With r2SCAN ΔSCF on r2SCAN+rVV10 geometries, we obtain for a C atom (in C6H6N; bonded to H and 2 C; one of 5 alike) of the adsorbed product of the step OH* + aniline → NHPh* + H2O on α-cristobalite SiO2(101) with 4.9 Q³ silanols/nm² (coverage 0.61 per nm²) (remark: its lab check passed, but had no case like this; the product may have lower forms) a core-level C 1s binding energy (from the vacuum level of the adsorbate-free surface, calibrated to one measured line) of 289.90 eV.